First-principles data

At the r2SCAN level, Mg6NbGa12 (space group No. 148) shows an electronic DOS at the Fermi energy of 0.43 per eV per atom. At the r2SCAN level, Ti3NiPt2GaAl2 (space group No. 38) shows an electronic DOS at the Fermi energy of 0.25 per eV per atom. At the r2SCAN level, Ir3GaAl2 (space group No. 123) shows an electronic DOS at the Fermi energy of 0.22 per eV per atom. According to r2SCAN+rVV10, La7ReBr12 (space group R-3) has an electronic DOS at the Fermi energy of 0.18 per eV per atom. At the r2SCAN level, Sc3InGa2 (space group No. 123) shows an electronic DOS at the Fermi energy of 0.56 per eV per atom. According to r2SCAN, ScRh2In (space group No. 123) has an electronic DOS at the Fermi energy of 0.11 per eV per atom. At the r2SCAN level, Ti5Sb3N (space group No. 193) shows an electronic DOS at the Fermi energy of 0.69 per eV per atom. According to r2SCAN, TiIr (space group No. 38) has an electronic DOS at the Fermi energy of 0.83 per eV per atom. At the r2SCAN level, La4Pd12In (space group No. 229) shows an electronic DOS at the Fermi energy of 0.32 per eV per atom. At the r2SCAN+rVV10 level, Ba2Ag3Te4 (space group No. 64) shows an electronic DOS at the Fermi energy of 0.064 per eV per atom. According to r2SCAN, ScPd4In (space group C2/m) has an electronic DOS at the Fermi energy of 0.35 per eV per atom. According to r2SCAN, Ba3Ag3Zn (space group No. 12) has an electronic DOS at the Fermi energy of 0.64 per eV per atom.